Simulation summary

r2SCAN predicts that Cl-doped amorphous Ga-Zn-O (one Cl_O, Ga:Zn = 1:2) (O site originally coordinated by Ga (1.85 Å) and three Zn (1.97, 2.02, 2.12 Å), E<sub>F</sub> at the CBM, referenced to ½Cl<sub>2</sub> and ½O<sub>2</sub>) (remark: a learned potential made the glass; not checked against measurements; one site in one model) has an E<sub>f</sub> (q = +1) of 1.57 eV.
HISS gives (N<sub>2</sub>)_i in amorphous In–Ga–Zn–O (In:Ga:Zn = 1:3:2) (site beside a cavity, molecular N<sub>2</sub> when q = 0, no metal–N bond at either end, n-type limit with E<sub>F</sub> at the CBM, vs. N<sub>2</sub> gas) (remark: a learned potential made the glass; not checked against measurements; without dispersion; one site in one model) an E<sub>f</sub> (q = 0) of 1.28 eV.
rev-vdW-DF2 gives CH<sub>2</sub>CHC(O)CHCHCHC_ads on nickel (111) (remark: this method missed its lab check; close to its periodic image, so may depend on the cell's size) an E<sub>f</sub> [CH<sub>4</sub>(g)/H<sub>2</sub>O(g)/H<sub>2</sub>(g) reference] of 7.04 eV.
r2SCAN gives interstitial O in amorphous In-Zn oxide (In:Zn = 1:1) (at a site where it rests at charge 0 as a peroxide ion, with O bonded to Zn at 1.96 Å, In at 2.13 Å, and O bonded to Zn at 1.92 Å, In at 2.35 Å, Fermi level at the conduction band minimum, against ½O2) (remark: a learned potential made the glass; not checked against measurements, and a related check on crystals missed; one site in one model) an E<sub>f</sub> (q = 0) of 0.70 eV and an E<sub>f</sub> (q = -2) of -0.53 eV.
r2SCAN predicts that N on O's site in amorphous In-Ga oxide (In:Ga = 1:2) (at an O site originally bonded to Ga at 1.79 Å, Ga at 1.83 Å, Fermi level at the conduction band minimum, against ½N2 and ½O2) (remark: a learned potential made the glass; not checked against measurements, and a related check on crystals missed; one site in one model) has an E<sub>f</sub> (q = +1) of 5.38 eV and an E<sub>f</sub> (q = -1) of 3.83 eV.
rev-vdW-DF2 gives H* on Rh(111) with 15.9 pre-adsorbed Si* per nm² (in-plane cell area 1.57 nm²) (remark: this method missed its lab check on clean surfaces) a formation energy relative to H<sub>2</sub>(g) of -0.03 eV.
r2SCAN gives (O<sub>2</sub>)_i in amorphous In–Ga–Zn–O (In:Ga:Zn = 2:1:1) (void-adjacent site average, E<sub>F</sub> = E<sub>CBM</sub>, vs. O<sub>2</sub>(g)) (remark: a learned potential made the glass; not checked against measurements, and a related check on crystals missed; without dispersion) an E<sub>f</sub> (q = 0) of 0.70 eV, an E<sub>f</sub> (q = -1) of 0.30 eV and an E<sub>f</sub> (q = -2) of -0.06 eV.
RPBE//rev-vdW-DF2 gives atomic Si adsorbed on Ni/Si-terminated NiSi(010) (axes b < a < c) (remark: the same calculation in rev-vdW-DF2 missed its lab check) a formation energy relative to SiH<sub>4</sub>(g) and H<sub>2</sub>(g) of -0.27 eV.